First-principles data

| compound | space group | case | functional | remark | result |
|---|---|---|---|---|---|
| Na3Sr3AsSb2 | P-62m | - | PET-MAD-S 1.6 (machine-learned potential) | - | C44 26.74 GPa; maximum zone-centre phonon frequency ω_max of the modelled cell 201.4 1/cm; ν (Hill average) 0.198; aggregate compressional wave velocity VP 3.995 km s⁻¹; S-wave velocity of the polycrystalline material 2.452 km s⁻¹; θD from elastic constants 258.4 K |
| monoclinic SrAgVTe3 | P2_1/m, #11 | - | DFT (r2SCAN) | - | ΔEf -0.87 eV per atom |
| Nb3Au | Pm-3n | Ga substituting for Au, 1 in 8 | r²SCAN+SOC | doubtful: it includes the strain energy of another functional's geometry | energy of substitution -0.65 eV |
| Sc2Pd3PtZn3 | Cm | - | DFT-PBEsol | - | average volume per atom 15.2 A^3/atom |
| trigonal RbLiGeF6 | P312, #149 | (11-20) surface plane, 7.8 Å film | DFT-PBEsol | - | theoretical VBM–CBM gap 3.27 eV |
| Zr8N2O3 | C2/m | (110) surface, 5.5 Å film | DFT (r2SCAN) | - | surface energy per unit area 1.97 J m-2 |
| monoclinic VSnS4 | C2/m, #12 | - | HSE06+D3(BJ) | - | magnetic moment per atom 0.17 μB per atom |
| rhombohedral ordered Sc0.25In0.25Ga0.5N | R-3m, #166 | neutral scandium vacancy (V_Sc), 32-atom cell, from the pure elements | DFT-PBEsol | doubtful | formation energy E_f 8.49 eV |
| tetragonal Ni2GaSi | P4/mmm, #123 | (110) surface plane, 7.9 Å film | MS-PBEl | - | work function Φ 4.75 eV |
| hexagonal Cd3SSe2 | P6_3mc, #186 | (10-10) surface plane, 3.7 Å film | HSEsol | - | electron affinity χ 3.57 eV |
| rhombohedral TiCoSi4 | R-3m, #166 | (11-20) surface plane, 9.0 Å film | SevenNet-l3i5 (machine-learned potential) | - | surface energy per unit area 1.53 J m-2 |
| hexagonal Ti6PtGe2 | P-62m, #189 | (10-10) surface plane, 12.4 Å film | hybrid DFT (HSE06) | - | average DOS within approximately ±0.2 eV of the Fermi level 0.827 states/eV per atom |
| CrS2 | R3m | sheet, 1 layer | r²SCAN+D3(BJ) | - | mean nearest-neighbor separation 2.276 Å; thickness between the outermost atoms 2.913 Å; unit-cell parameter a 3.030 Å |
| trigonal Ta6S11Br | P3, #143 | far pair | r²SCAN+D3(BJ) | - | average DOS within approximately ±0.4 eV of the Fermi level 0.512 states/eV per atom |
| TiMn2 | Fd-3m | - | DFT (r2SCAN) | doubtful | unit-cell parameter a 6.798 Å |
| tetragonal MnNi5P | P4/mmm, #123 | neutral manganese vacancy (V_Mn), 28-atom cell | r²SCAN+rVV10 | - | average DOS within approximately ±0.4 eV of the Fermi level 0.742 states/eV per atom; near-EF spin polarization -9.80 %; M_tot per cell 14.72 Bohr magnetons; highest spin magnetic moment among all atomic sites 3.813 Bohr magnetons |
| orthorhombic BaPdCl4 | Pbcn, #60 | antimony atom occupying a palladium lattice site (Sb_Pd), 1 in 4 | DFT (r2SCAN) | - | theoretical maximum bandgap in the neighbourhood of the Fermi energy 1.053 eV; theoretical E_LUMO − E_HOMO 0.956 eV |
| tetragonal MgYAu2 | P4/mmm, #123 | (110) surface plane, 9.6 Å film | HSE12s | - | theoretical VBM–CBM gap 0.00 eV |
| hexagonal Mg2RuIn | P6_3/mmc, #194 | lead atom occupying an indium lattice site (Pb_In), 1 in 8 | DFT (r2SCAN) | - | energy of substitution 0.42 eV |
| cubic antiperovskite Ca3GeO | - | tantalum atom occupying a calcium lattice site (Ta_Ca), 1 in 24 | DFT (r2SCAN) | - | unit-cell parameter a 4.682 Å; average distance from the dopant site to its 2 nearest neighbors 2.306 Å; change in cell volume per atom -1.452 % |
| trigonal InSnSe3 | P-31m, #162 | sheet, 2 layers | DFT (LDA) | - | ionisation energy 5.82 eV |
| monoclinic ZrGeO4 (zirconium germanate) | C2/c, #15 | silver atom occupying a zirconium lattice site (Ag_Zr), 1 in 4 | hybrid DFT (HSE06) | - | theoretical maximum bandgap in the neighbourhood of the Fermi energy 4.037 eV; theoretical E_LUMO − E_HOMO 0.959 eV; M_tot per cell 1 Bohr magnetons; highest spin magnetic moment among all atomic sites 0.303 Bohr magnetons |
| trigonal ordered TiTa0.5Nb0.5C | P3m1, #156 | - | PET-OMat-S (machine-learned potential) | - | bulk modulus B0 172 GPa |
| triclinic CoSb2O3Br2 | P-1, #2 | sheet, 2 layers | r²SCAN+rVV10 | not the ground state | ionisation energy 5.76 eV |